At the PET-OMat-S (machine-learned potential) level, chalcopyrite CuGaTe₂ (uniaxially strained by +2% along [100]) shows an E(ε) − E(0) of 1.472 meV atom⁻¹ and a stress along the uniaxial loading direction (positive for tension) of 0.847 GPa.

According to DFT-LDA, trigonal Sc₂GaN₃ (space group P3̄m1) has a volume per atom of 10.3 Å³ per atom.